With r²SCAN, we obtain for D022 NbAl3 a volume of 16 Å³/atom. With rVV10, we obtain for 1T-FeI2 a volume of 32 Å³/atom.